## Fe3Co4Pt (I4/mmm), neutral Pt-on-Co antisite, 32-atom cell, from the pure elements
r2SCAN results
formation energy: -0.09 eV